Calculations on Fr3RbAg4 [Pmmm] with r²SCAN yield a volumetric mass density of 5.619 g/cm3, a mean nearest-neighbor separation of 3.798 Å, a unit-cell parameter a of 4.429 Å, a lattice constant b of 6.296 Å, a unit-cell edge length c of 12.57 Å and an average first-shell bond length around the Ag site of 4.009 Å.